Computed values

Within PBEsol, Cu3O (P-31m) (at 12 GPa) is found to have a theoretical bandgap of 0.00 eV.

Within PET-OMat-S+D3(BJ) (machine-learned potential), ZnCsAs (P-6m2) is found to have an enthalpy of formation of -0.39 eV/atom.

B2 RhAl (Pm-3m) (+2% biaxial strain in the (111) plane) was studied in r2SCAN, where its minimum optical phonon frequency ω_min at the Γ point (imaginary modes negative) equals 256.6 cm-1.

Within MACE-MPA-0 (machine-learned potential), BiYSr2O6 (C2/m) is found to have a Hill-averaged shear modulus G_H of 53.76 GPa, a Hill-averaged Young's modulus of 139.4 GPa, a Poisson's ratio (Voigt–Reuss–Hill average) of 0.296, a longitudinal acoustic velocity (polycrystalline average) of 5.513 km s⁻¹, an isotropic aggregate V_S of 2.967 km s⁻¹ and a Debye temperature from elastic constants of 395.8 K.

Within TM, TiSi2C3 (P3m1) (-1% strain applied along the [0001] axis) is found to have a strain energy of 1.400 meV/atom and a uniaxial stress (tension positive) of -3.942 GPa.

SrFeRhP2 (I-4m2) was studied in PBEsol+DMFT, where its largest local d moment surviving at long times in the paramagnet equals 0.219 μB, its maximum short-time (τ = 0) d-shell moment equals 1.737 μB and its quasiparticle mass enhancement equals 1.211.

CuTi6Te2 (P-62m) was studied in HISS, where its theoretical bandgap equals 0.00 eV.

Within PBEsol, Zr2SnN (R3m) (remark: without LO-TO splitting) is found to have a maximum zone-center phonon frequency (no LO-TO splitting) of 505 cm-1.

Ga2AgMo (P4/mmm) was studied in r2SCAN, where its ρ_0 × λ (∥ c) equals 10.26 10⁻¹⁶ Ω m².

ZrHfSc4N4 (C2/m) was studied in r2SCAN, where its volume equals 14.1 Å³ per atom.

RbCs3N6Br2 (P4) was studied in r2SCAN+D3(BJ) (remark: doubtful), where its average electron effective mass equals 0.74 mₑ.

ZnAuPd (I4mm) was studied in PBEsol, where its density of states N(E) averaged over approximately E_F ± 0.2 eV equals 0.287 states/eV per atom, its mean Fermi velocity ⟨v_F⟩ equals 9.094 10⁵ m/s, its Hill-averaged shear modulus G_H equals 33.03 GPa, its Hill-averaged Young's modulus equals 92.92 GPa, its C11 equals 202.6 GPa and its C12 equals 137.3 GPa.